DFT results

- tetragonal BeTe (P4_2/mnm): r2SCAN+D3(BJ) mean electronic dielectric constant ε∞ 6.566, mean long-wavelength refractive index 2.562, birefringence (ne − no) -0.050; vs measured: BeTe (F-43m): refractive index = 2.65 (at 589 nm); BeTe (zinc blende, F-43m): electronic permittivity = 7 (298 K, infrared reflection)